Task: estimate the r2SCAN+rVV10 result for C6H8F12N4Ta2 (space group P21/c).
Answer: energy above the convex hull 92 meV per atom, E_coh per atom 5.07 eV atom⁻¹, density 3.46 g/cc and DFT+SOC formation energy -1.582 eV atom⁻¹

Q: What does r2SCAN+U give for CeNa2CsI6 (space group #146)?
A: The energy above the convex hull is 29 meV per atom and the density is 3.95 g/cc.